DFT results

* the second intermediate in the aqueous cleavage of the Ge-Si bond of GeH(SiH3)(OH)-SiH3 (a cluster model of SiGe) by OH⁻, 3 further explicit waters, etchant at 1 mol/L, associative path; at this point: with the bond broken and a new group on the center: B3LYP-D4/C-PCM Ge-Si distance (bond to the leaving group) 4.107 Å
* TS2 (Ge–Si bond cleavage, SiGe model cluster GeH2(SiH3)-SiH3, aqueous HF + H3O⁺ etchant), 3 further explicit waters, etchant at 1 mol/L, its parts already together, direct path with no adduct; at this point: H transfer: B3LYP-D4/C-PCM Ge-Si distance (bond to the leaving group) 3.981 Å, magnitude of the imaginary frequency 202 cm-1